DFT results

Compound & Symmetry & System & Theory & Remark & Surface energy [J/m²] \\
\hline
Li2AgAs & Cmcm & (110) surface & r²SCAN+rVV10 & - & 0.59 \\
Rb2BrClF8 & Immm & (110) surface & DFT-r2SCAN & - & 0.19 \\
Hf3NiPt2 & Cmcm & (101) surface plane, no spin & DFT-r2SCAN & - & 1.80 \\
CsZn4Ga5Te3Se3S6 & P1 & (101) surface plane & r²SCAN+rVV10 & - & 0.57 \\
Sr10As2S7 & P2_1/c & (010) surface plane & DFT-r2SCAN & may be polar & 0.78 \\
LaBiAl2O6 & Cmc21 & (110) surface & DFT-r2SCAN & - & 1.49 \\
ZrSiSb & Pnma & (102) surface & DFT-r2SCAN & - & 1.23 \\
Ru3Ga2Al2 & I4/mmm & (001) surface plane & DFT-r2SCAN & - & 1.01 \\
Mg15Te4Se11 & P2_1 & (10-1) surface plane & DFT-r2SCAN & - & 0.44 \\
CaRe2O8 & I-4 & (112) surface plane & DFT-r2SCAN & - & 0.22 \\
CsY2Te3 & P-3m1 & (01-12) surface plane & r²SCAN+rVV10 & - & 0.43 \\
MgAl2SiN4 & Pmn2_1 & (010) surface plane & DFT-r2SCAN & - & 2.14 \\
Cs2CdSe2 & Ibam & (130) surface plane & r²SCAN+rVV10 & - & 0.27 \\
Hf3TaWSi3N & P-31m & (0001) surface plane & DFT-r2SCAN & - & 2.45 \\
Ca2AgTaO6 & P2_1/m & (12-1) surface plane & DFT-r2SCAN & - & 1.04 \\
AlSbO4 & P2_12_12 & (032) surface plane & r²SCAN+rVV10 & - & 1.86 \\
YZrCu2As3 & R3m & (0001) surface plane & DFT-r2SCAN & - & 0.56 \\
CrV2MoN5 & P6_3mc & (0001) surface plane & DFT-r2SCAN & - & 1.80 \\
Wadsley–Roth Nb12WO33 & - & (001) surface plane & DFT-r2SCAN & may be polar & 1.24 \\
Mg2CdTe3 & P4_2/mmc & (111) surface plane & r²SCAN+rVV10 & - & 0.25 \\
LiMgBeInTe4 & I-4 & (100) surface & r²SCAN+rVV10 & perhaps lowered by a distortion & 0.79 \\
CuAl5O8 & F-43m & (100) surface plane & DFT-r2SCAN & - & 1.00 \\
La2TiVO6 & P2_1/c & (211) surface plane & DFT-r2SCAN & - & 1.32 \\
Sc5MgCu4 & P4/m & (110) surface plane & DFT-r2SCAN & - & 1.48 \\